DFT results

With hybrid DFT (HSE06), we obtain for Ga substituting for Si (3-fold site) in Ba2Si (P31m) (1 in 9) a substitution energy E_sub of 0.6 eV.

With hybrid DFT (HSE06), we obtain for a neutral S vacancy (V_S) (site 2 of 4) in monoclinic CaB2S4 (Cc) (42-atom cell, chemical potentials of the pure elements) a formation energy E_f of 3.2 eV.